r²SCAN run on thallium calcium rhenium oxide (TlCaReO5) (space group Cmcm) finished: percentage of total facet area from the dominant form in the equilibrium morphology = 76 %, Wulff shape flatness = 7.07, elongation of the equilibrium crystal shape = 1.05, formation energy E_f of 5 nm NPs = -2.061 eV atom⁻¹
r²SCAN run on Ba3(O2)4 (space group C2/m) finished: percentage of total facet area from the dominant form in the equilibrium morphology = 81 %, elongation of the equilibrium crystal shape = 1.05
r²SCAN run on CsNaCa2Re2O10 (space group P2_1/m) finished: percentage of total facet area from the dominant form in the equilibrium morphology = 71 %, Wulff shape flatness = 6.38, elongation of the equilibrium crystal shape = 1.07, formation energy E_f of 5 nm NPs = -2.286 eV atom⁻¹
r2SCAN+D4 run on molybdenum sulfide (Mo7S13) (space group Pmn2_1) finished: percentage of total facet area from the dominant form in the equilibrium morphology = 80 %
r²SCAN run on Li3In4N4 (space group R3m) finished: percentage of total facet area from the dominant form in the equilibrium morphology = 66 %, elongation of the equilibrium crystal shape = 1
r2SCAN+rVV10 run on Sc5SiSe4 (space group I4/m) (remark: 84% if the elements aren't told apart) finished: percentage of total facet area from the dominant form in the equilibrium morphology = 49 %
r²SCAN run on Sn2GeMo3O12 (space group Pnma), face: (0 3 1) finished: percentage of total facet area from the dominant form in the equilibrium morphology = 77 %, Wulff shape flatness = 1.15, proportion of the equilibrium crystal habit covered by {031} faces = 0.0 %
r2SCAN+rVV10 run on NaCa3MgRu2Si2 (space group P4/nmm) finished: percentage of total facet area from the dominant form in the equilibrium morphology = 65 %, elongation of the equilibrium crystal shape = 1
r²SCAN run on KNa3Ba4B24Se4 (space group C2) (remark: with most of the surface rearranged) finished: percentage of total facet area from the dominant form in the equilibrium morphology = 71 %
r²SCAN run on LiAl5O2N4 (space group P2/m) finished: percentage of total facet area from the dominant form in the equilibrium morphology = 66 %, sphericity of the equilibrium crystal shape = 0.67
r²SCAN run on B3AsO6 (space group Pa-3) (remark: with most of the surface rearranged) finished: percentage of total facet area from the dominant form in the equilibrium morphology = 100 %, Wulff shape flatness = 1, elongation of the equilibrium crystal shape = 1, sphericity of the equilibrium crystal shape = 0.90
r²SCAN run on Hf2Zr5InC6Bi (space group P3m1) finished: percentage of total facet area from the dominant form in the equilibrium morphology = 94 %, Wulff shape flatness = 29.70, elongation of the equilibrium crystal shape = 1, sphericity of the equilibrium crystal shape = 0.23